According to BEEF-vdW, Mg4CuPdGe2 (P-6m2) (+2% uniaxial strain along [1-100], other dimensions held) has an electronic density of states near the Fermi level (within about 0.2 eV) of 0.378 states/eV per atom, an energy difference ΔE with respect to the unstrained lattice of 2.259 meV/atom and a tension-positive uniaxial stress of 1.894 GPa.
According to r²SCAN, Sn5C4O (Immm) (-3% biaxial strain in the (001) plane) has an electronic density of states near the Fermi level (within about 0.2 eV) of 0.127 states/eV per atom, an energy difference ΔE with respect to the unstrained lattice of 26.29 meV/atom and an average in-plane stress (tensile positive) of -10.47 GPa.